Computed values

## SrMgZn<sub>10</sub> intermetallic [No. 47]
DFT-r2SCAN results
real permittivity ε′ at 633 nm: -11
imaginary part of the dielectric function at 633 nm: 25

## SrNiCu2Ga4 [R-3m]
DFT-r2SCAN results
real permittivity ε′ at 633 nm: -3.6
imaginary part of the dielectric function at 633 nm: 12

## La<sub>2</sub>Zn<sub>15</sub>In<sub>2</sub> intermetallic [No. 166]
DFT-r2SCAN results
real permittivity ε′ at 633 nm: -6.5
imaginary part of the dielectric function at 633 nm: 43

## BaAg<sub>4</sub>Al intermetallic [No. 187]
DFT-r2SCAN results
real permittivity ε′ at 633 nm: -13
imaginary part of the dielectric function at 633 nm: 9.1

## Pd6SnSb2 [P-62m]
DFT-r2SCAN results
real permittivity ε′ at 633 nm: -5.8
imaginary part of the dielectric function at 633 nm: 18

## hafnium niobium silicide HfNb<sub>2</sub>Si [No. 63]
DFT-r2SCAN results
real permittivity ε′ at 633 nm: 1.8
imaginary part of the dielectric function at 633 nm: 23

## Zr3NiPt2Ga2Al [Amm2]
DFT-r2SCAN results
real permittivity ε′ at 633 nm: 3.1
imaginary part of the dielectric function at 633 nm: 28

## Rh<sub>2</sub>MnIn intermetallic [No. 123]
DFT-r2SCAN results
real permittivity ε′ at 633 nm: 0.80
imaginary part of the dielectric function at 633 nm: 17

## ytterbium nickel boride Yb<sub>2</sub>Ni<sub>3</sub>B<sub>6</sub> [No. 65]
DFT-r2SCAN results
real permittivity ε′ at 633 nm: -6.1
imaginary part of the dielectric function at 633 nm: 20

## Y<sub>2</sub>NiAl<sub>2</sub> intermetallic [No. 71]
DFT-r2SCAN results
real permittivity ε′ at 633 nm: -1.7
imaginary part of the dielectric function at 633 nm: 16

## calcium palladium gold arsenide Ca<sub>2</sub>Pd<sub>4</sub>AuAs<sub>3</sub> [No. 115]
DFT-r2SCAN results
real permittivity ε′ at 633 nm: -5.9
imaginary part of the dielectric function at 633 nm: 12

## SrNiCu2 [R-3m]
DFT-r2SCAN results
real permittivity ε′ at 633 nm: -4.0
imaginary part of the dielectric function at 633 nm: 14

## Sc<sub>5</sub>Ru<sub>4</sub>Ga intermetallic [No. 123]
DFT-r2SCAN results
real permittivity ε′ at 633 nm: 6.1
imaginary part of the dielectric function at 633 nm: 12

## gold niobium selenide AuNb<sub>2</sub>Se<sub>6</sub> [No. 12]
r2SCAN+rVV10 results
real permittivity ε′ at 633 nm: 12
imaginary part of the dielectric function at 633 nm: 9.0

## FeNi<sub>2</sub>Ir intermetallic [No. 59]
DFT-r2SCAN results
real permittivity ε′ at 633 nm: 1.3
imaginary part of the dielectric function at 633 nm: 39

## samarium cobalt germanide SmCoGe<sub>2</sub> [No. 63]
DFT-r2SCAN results
real permittivity ε′ at 633 nm: 2.9
imaginary part of the dielectric function at 633 nm: 12

## Y4PdPSe2 [P2/m, monoclinic]
DFT-r2SCAN results
real permittivity ε′ at 633 nm: 3.7
imaginary part of the dielectric function at 633 nm: 3.5

## nickel gallium hydride Ni<sub>6</sub>Ga<sub>2</sub>H [No. 225]
DFT-r2SCAN results
real permittivity ε′ at 633 nm: -15
imaginary part of the dielectric function at 633 nm: 25

## V<sub>4</sub>Cr<sub>3</sub>Al intermetallic [No. 123]
DFT-r2SCAN results
real permittivity ε′ at 633 nm: 16
imaginary part of the dielectric function at 633 nm: 27

## calcium rhodium indium germanide Ca<sub>3</sub>RhIn<sub>3</sub>Ge<sub>2</sub> [No. 189]
DFT-r2SCAN results
real permittivity ε′ at 633 nm: 6.5
imaginary part of the dielectric function at 633 nm: 20

## RhIr2Sn4 [R-3m]
DFT-r2SCAN results
real permittivity ε′ at 633 nm: -2.2
imaginary part of the dielectric function at 633 nm: 14

## Sc<sub>6</sub>Sb<sub>5</sub>As [No. 12]
DFT-r2SCAN results
real permittivity ε′ at 633 nm: 8.1
imaginary part of the dielectric function at 633 nm: 16

## TiV<sub>2</sub>W intermetallic [No. 123]
DFT-r2SCAN results
real permittivity ε′ at 633 nm: -0.23
imaginary part of the dielectric function at 633 nm: 20

## iridium aluminum germanide IrAl<sub>6</sub>Ge<sub>2</sub> [No. 189]
DFT-r2SCAN results
real permittivity ε′ at 633 nm: 16
imaginary part of the dielectric function at 633 nm: 36